Calculated properties

Compound, Case, Functional, Remark, ¹⁷O QCC (C_Q) [MHz], EFG tensor asymmetry
amorphous ternary oxide containing indium and gallium in a mole ratio of 1 to 1, "O atom (bonded to 3 In; 2.45 Å from the defect) at an O vacancy (charge +2; the missing O was bonded to 3 In and 1 Ga; nearest metals In at 2.4 Å, In at 2.4 Å, Ga at 2.5 Å, In at 2.6 Å and Ga at 3.1 Å)", DFT-r2SCAN, such values missed their lab check; a learned potential made the glass; includes a lasting rearrangement of the glass, 4.07, 0.43